Calculated properties

| Compound | Space group | Case | Functional | Remark | Substitutional energy [eV] |
|---|---|---|---|---|---|
| Zr2SnPtSe8 | P3m1, #156 | sulfur substitutional on selenium (S_Se) (site 3 of 8), 1/32 substitution | optPBE-vdW | - | -0.51 |
| C3N | Cmmm, #65 | phosphorus substitutional on carbon (P_C) (site 2 of 2), 1/24 substitution | r2SCAN+D3(BJ) | doubtful | 3.63 |
| CdSiN2 | I-42d, #122 | boron substitutional on silicon (B_Si), 1/8 substitution | LDA | doubtful: it includes the strain energy of another functional's geometry | 3.32 |
| RbKFe2Se4 | C2, #5 | phosphorus substitutional on selenium (P_Se) (5-fold site), 1/16 substitution | r2SCAN+rVV10 | - | 1.89 |
| Hf4AuZn3 | Pmm2 | Zr substituting for Hf (next to 2 Au, 6 Hf and 5 Zn), 1 in 16 | PBEsol | - | -0.11 |
| BiB2O4F | P32 | In substituting for B (next to 1 F and 3 O), 1 in 6 | r²SCAN | - | 3.48 |
| URh2Ge2 | Cmme, #67 | tin substitutional on germanium (Sn_Ge) (5-fold site), 1/12 substitution | LDA | not the ground state; doubtful: it includes the strain energy of another functional's geometry | 0.92 |
| calcium silicon nitride | Pna21, #33 | oxygen substitutional on nitrogen (O_N) (site 1 of 2), 1/16 substitution | r²SCAN | - | -0.56 |
| Heusler TiCo2Al | Fm-3m, #225 | strontium substitutional on titanium (Sr_Ti), 1/8 substitution | PET-OMat-S (machine-learned potential) | - | 4.63 |
| GaS | R-3m | Ge substituting for Ga, 1 in 14 | r2SCAN+rVV10 | doubtful: it includes the strain energy of another functional's geometry | 2.28 |
| Ag5PO4Te | P4/nmm, #129 | bismuth substitutional on tellurium (Bi_Te), 1/4 substitution | r²SCAN | - | 1.02 |
| pyrite-type plumbic oxide | - | hafnium substitutional on lead (Hf_Pb), 1/8 substitution | SG4 | - | -7.58 |
| Ti2SiMoC4 | P3m1, #156 | boron substitutional on carbon (B_C) (next to 1 Si and 3 Ti), 1/16 substitution | SG4 | - | 1.95 |
| La2MoO6 | I41/acd, #142 | ruthenium substitutional on molybdenum (Ru_Mo), 1/4 substitution | HSE06 | doubtful: it includes the strain energy of another functional's geometry | 5.71 |
| ZrNbSn2S8 | Pm, #6 | aluminum substitutional on tin (Al_Sn) (site 2 of 2), 1/8 substitution | mBEEF | doubtful: it includes the strain energy of another functional's geometry | -1.70 |
| La5Co2Te | Fmmm, #69 | nickel substitutional on cobalt (Ni_Co), 1/8 substitution | HSE06 | doubtful: the cells may differ in a second way, such as a distortion that only some of them made, so their differences needn't come from the stated change | -1.53 |
| Nb7Au | P4/mmm, #123 | titanium substitutional on niobium (Ti_Nb) (site 3 of 3), 1/28 substitution | r²SCAN | - | -0.23 |
| trirutile Ta2VO6 | - | tin substitutional on vanadium (Sn_V), 1/4 substitution | r²SCAN | not the ground state | 4.17 |
| Ca3PtPd2Ni6 | C2/m, #12 | cobalt substitutional on nickel (Co_Ni), 1/18 substitution | r²SCAN | - | 0.36 |
| Hg5ZnTe6 | P3m1, #156 | indium substitutional on mercury (In_Hg) (site 3 of 5), 1/15 substitution | r2SCAN+SOC | doubtful | 0.02 |
| HgAl2Po4 | I-4, #82 | tellurium substitutional on polonium (Te_Po), 1/20 substitution | r²SCAN | - | -0.37 |
| MnFeCo2Ni4 | P-4m2 | Cu substituting for Mn, 1 in 4 | PBEsol | - | 0.47 |
| Y6CoCu5 | C2/m, #12 | nickel substitutional on copper (Ni_Cu) (site 2 of 3), 1/10 substitution | PET-OMat-S (machine-learned potential) | - | -0.27 |
| Ga4Al2AsSb5 | P1 | In substituting for Ga (next to 4 Sb), 1 in 12 | r2SCAN+SOC | doubtful: it includes the strain energy of another functional's geometry | 0.13 |